At the r2SCAN on HSE06 geometries level, W on Hf's site in monoclinic HfO2 (space group P21/c) (charge 0, spin 1, about C1 symmetry, nucleus: Hf with 7 O at 2.04 to 2.25 Å, 3.41 Å from the atom with the most spin, mean of 2 alike) (remark: hardly checked against measurements for such a metal; the isotropic part lacks core polarization) shows a ¹⁷⁷Hf isotropic hyperfine parameter a_iso of 8.36 MHz and a dipolar ¹⁷⁷Hf hyperfine coupling constant T (A∥ = a_iso + 2T) of 0.25 MHz.